BS [P-3m1]
functional: r2SCAN+D3(BJ)
lattice parameter along the a axis: 3.044 Å
cell length c: 6.870 Å
density ρ: 2.583 g/cm3
mean nearest-neighbor separation: 1.820 Å

Ge3Mo2Si5W2 [P4mm, no. 99]
functional: HSE06
theoretical band-gap energy: 0.00 eV